CuAu-I-type MnPd; r2SCAN meta-GGA; unscreened plasma energy of free electrons 2.79 eV; least unscreened plasma energy over polarisations 2.54 eV; lowest plasmon 8.99 eV; sunlight absorbed by an opaque piece 40 %; daylight through a 10 nm film 9 %; width of hyperbolic range 0.00 eV
Y3Pt7Ge2 in Cmmm; r2SCAN meta-GGA; unscreened plasma energy of free electrons 3.45 eV; least unscreened plasma energy over polarisations 2.80 eV; lowest plasmon 13.80 eV; plasmonic quality −ε1/ε2 at 633 nm 0.02; sunlight absorbed by an opaque piece 44 %; daylight through a 10 nm film 26 %
VW2B2 in P4/mbm; r2SCAN meta-GGA; unscreened plasma energy of free electrons 4.79 eV; least unscreened plasma energy over polarisations 3.51 eV; sunlight absorbed by an opaque piece 39 %; daylight through a 10 nm film 17 %; width of hyperbolic range 0.00 eV; mean interband ε2 from 800 to 2500 nm 48
HfNbCAs in P-3m1; r2SCAN meta-GGA; unscreened plasma energy of free electrons 3.18 eV; lowest plasmon 20.98 eV; sunlight absorbed by an opaque piece 45 %; daylight through a 10 nm film 27 %; width of hyperbolic range 0.00 eV; mean interband ε2 from 800 to 2500 nm 41
Ti4WRu5 in P4/mmm; r2SCAN meta-GGA; unscreened plasma energy of free electrons 4.10 eV; least unscreened plasma energy over polarisations 2.71 eV; lowest plasmon 11.03 eV; sunlight absorbed by an opaque piece 41 %; daylight through a 10 nm film 11 %; width of hyperbolic range 0.00 eV
W2FePt in I4/mmm; r2SCAN meta-GGA; unscreened plasma energy of free electrons 4.88 eV; least unscreened plasma energy over polarisations 3.27 eV; lowest plasmon 15.06 eV; plasmonic quality −ε1/ε2 at 633 nm 0.20; sunlight absorbed by an opaque piece 35 %; daylight through a 10 nm film 16 %
TiTaPd in P4/nmm; r2SCAN meta-GGA; unscreened plasma energy of free electrons 4.32 eV; least unscreened plasma energy over polarisations 3.82 eV; lowest plasmon 14.89 eV; sunlight absorbed by an opaque piece 40 %; daylight through a 10 nm film 14 %; width of hyperbolic range 0.00 eV
SrAg9Zn2 in I41/amd; r2SCAN meta-GGA; unscreened plasma energy of free electrons 4.60 eV; least unscreened plasma energy over polarisations 4.33 eV; lowest plasmon 7.40 eV; plasmonic quality −ε1/ε2 at 633 nm 3.6; sunlight absorbed by an opaque piece 13 %; daylight through a 10 nm film 44 %
LaScPd in P4/nmm; r2SCAN meta-GGA; unscreened plasma energy of free electrons 4.05 eV; least unscreened plasma energy over polarisations 3.47 eV; lowest plasmon 11.78 eV; plasmonic quality −ε1/ε2 at 633 nm 0.22; sunlight absorbed by an opaque piece 43 %; daylight through a 10 nm film 30 %
La2PdPt3As4 in P-4m2; r2SCAN meta-GGA; unscreened plasma energy of free electrons 3.84 eV; least unscreened plasma energy over polarisations 2.70 eV; lowest plasmon 13.43 eV; sunlight absorbed by an opaque piece 47 %; daylight through a 10 nm film 30 %; width of hyperbolic range 0.00 eV
Pt3Ag7 in C2/m; r2SCAN meta-GGA; unscreened plasma energy of free electrons 5.83 eV; least unscreened plasma energy over polarisations 5.51 eV; plasmonic quality −ε1/ε2 at 633 nm 0.57; sunlight absorbed by an opaque piece 34 %; daylight through a 10 nm film 31 %; width of hyperbolic range 0.00 eV
HfCu2Ga2 in I4/mmm; r2SCAN meta-GGA; unscreened plasma energy of free electrons 5.89 eV; least unscreened plasma energy over polarisations 5.49 eV; lowest plasmon 15.21 eV; sunlight absorbed by an opaque piece 41 %; daylight through a 10 nm film 32 %; width of hyperbolic range 0.00 eV
ScMo3 in Immm; r2SCAN meta-GGA; unscreened plasma energy of free electrons 5.47 eV; least unscreened plasma energy over polarisations 4.89 eV; lowest plasmon 10.91 eV; plasmonic quality −ε1/ε2 at 633 nm 0.12; sunlight absorbed by an opaque piece 34 %; daylight through a 10 nm film 14 %
ZrAuZn2 in F-43m; r2SCAN meta-GGA; unscreened plasma energy of free electrons 5.18 eV; lowest plasmon 13.55 eV; interband onset 0.46 eV; sunlight absorbed by an opaque piece 47 %; daylight through a 10 nm film 28 %; mean interband ε2 from 800 to 2500 nm 13
SrAg2Al10 in Fmmm; r2SCAN meta-GGA; unscreened plasma energy of free electrons 6.27 eV; least unscreened plasma energy over polarisations 5.00 eV; lowest plasmon 13.94 eV; plasmonic quality −ε1/ε2 at 633 nm 0.84; sunlight absorbed by an opaque piece 20 %; daylight through a 10 nm film 12 %
NbNi2Zn in Fm-3m; r2SCAN meta-GGA; unscreened plasma energy of free electrons 4.10 eV; lowest plasmon 15.51 eV; sunlight absorbed by an opaque piece 45 %; daylight through a 10 nm film 17 %; mean interband ε2 from 800 to 2500 nm 28
Li7Ba2 in R-3m; r2SCAN meta-GGA; unscreened plasma energy of free electrons 2.35 eV; least unscreened plasma energy over polarisations 2.22 eV; lowest plasmon 6.55 eV; plasmonic quality −ε1/ε2 at 633 nm 2.5; sunlight absorbed by an opaque piece 21 %; daylight through a 10 nm film 64 %
Mn2FeF8 in I-42m; r2SCAN+U; unscreened plasma energy of free electrons 1.37 eV; least unscreened plasma energy over polarisations 0.17 eV; lowest plasmon 0.89 eV; width of clear window above plasmon 0.16 eV; sunlight absorbed by an opaque piece 87 %; daylight through a 10 nm film 94 %
Y6P3TeSe2 in C2/m; r2SCAN meta-GGA; unscreened plasma energy of free electrons 3.94 eV; least unscreened plasma energy over polarisations 3.05 eV; lowest plasmon 1.72 eV; width of clear window above plasmon 0.00 eV; sunlight absorbed by an opaque piece 59 %; daylight through a 10 nm film 70 %
Sc6GeP2S3 in C2/m; r2SCAN meta-GGA; unscreened plasma energy of free electrons 4.27 eV; least unscreened plasma energy over polarisations 4.09 eV; lowest plasmon 18.28 eV; sunlight absorbed by an opaque piece 59 %; daylight through a 10 nm film 43 %; width of hyperbolic range 0.00 eV
V2CoGa in P4/mmm; r2SCAN meta-GGA; unscreened plasma energy of free electrons 3.96 eV; least unscreened plasma energy over polarisations 3.86 eV; lowest plasmon 17.67 eV; sunlight absorbed by an opaque piece 40 %; daylight through a 10 nm film 19 %; width of hyperbolic range 0.00 eV
Zr4O in R-3; r2SCAN meta-GGA; unscreened plasma energy of free electrons 1.71 eV; least unscreened plasma energy over polarisations 1.58 eV; lowest plasmon 9.59 eV; sunlight absorbed by an opaque piece 42 %; daylight through a 10 nm film 20 %; width of hyperbolic range 0.00 eV
CoPt2Zn in Pmmm; r2SCAN meta-GGA; unscreened plasma energy of free electrons 6.42 eV; least unscreened plasma energy over polarisations 5.62 eV; plasmonic quality −ε1/ε2 at 633 nm 0.03; sunlight absorbed by an opaque piece 37 %; daylight through a 10 nm film 21 %; width of hyperbolic range 0.00 eV
Ru2RhPt in P4mm; r2SCAN meta-GGA; unscreened plasma energy of free electrons 8.25 eV; least unscreened plasma energy over polarisations 6.97 eV; plasmonic quality −ε1/ε2 at 633 nm 0.87; sunlight absorbed by an opaque piece 19 %; daylight through a 10 nm film 9 %; width of hyperbolic range 0.00 eV
Ca3Ag4Ga4 in Immm; r2SCAN meta-GGA; unscreened plasma energy of free electrons 5.20 eV; least unscreened plasma energy over polarisations 4.51 eV; lowest plasmon 11.37 eV; plasmonic quality −ε1/ε2 at 633 nm 1.1; sunlight absorbed by an opaque piece 29 %; daylight through a 10 nm film 42 %
ZrAgAl in Cmcm; r2SCAN meta-GGA; unscreened plasma energy of free electrons 2.84 eV; least unscreened plasma energy over polarisations 1.95 eV; lowest plasmon 13.31 eV; sunlight absorbed by an opaque piece 43 %; daylight through a 10 nm film 18 %; width of hyperbolic range 0.00 eV
BaCdBi2 in I4/mmm; r2SCAN+rVV10; unscreened plasma energy of free electrons 3.65 eV; least unscreened plasma energy over polarisations 0.52 eV; sunlight absorbed by an opaque piece 52 %; daylight through a 10 nm film 31 %; mean interband ε2 from 800 to 2500 nm 5.1
Nb2CoPt in P4/mmm; r2SCAN meta-GGA; unscreened plasma energy of free electrons 5.88 eV; least unscreened plasma energy over polarisations 5.05 eV; lowest plasmon 14.30 eV; plasmonic quality −ε1/ε2 at 633 nm 0.16; sunlight absorbed by an opaque piece 34 %; daylight through a 10 nm film 16 %
Y2Ir3Si4 in Cmce; r2SCAN meta-GGA; unscreened plasma energy of free electrons 3.39 eV; least unscreened plasma energy over polarisations 3.02 eV; lowest plasmon 19.06 eV; sunlight absorbed by an opaque piece 48 %; daylight through a 10 nm film 34 %; width of hyperbolic range 0.00 eV
FeCo6Zn in P-6m2; r2SCAN meta-GGA; unscreened plasma energy of free electrons 5.36 eV; least unscreened plasma energy over polarisations 5.13 eV; lowest plasmon 12.39 eV; plasmonic quality −ε1/ε2 at 633 nm 0.23; sunlight absorbed by an opaque piece 30 %; daylight through a 10 nm film 16 %
Nb2VAuN in P4/mmm; r2SCAN meta-GGA; unscreened plasma energy of free electrons 3.47 eV; least unscreened plasma energy over polarisations 2.48 eV; lowest plasmon 13.57 eV; sunlight absorbed by an opaque piece 44 %; daylight through a 10 nm film 18 %; width of hyperbolic range 0.00 eV
SrNiRuB2 in I-4m2; r2SCAN meta-GGA; unscreened plasma energy of free electrons 1.73 eV; least unscreened plasma energy over polarisations 1.17 eV; lowest plasmon 12.96 eV; sunlight absorbed by an opaque piece 53 %; daylight through a 10 nm film 36 %; width of hyperbolic range 0.00 eV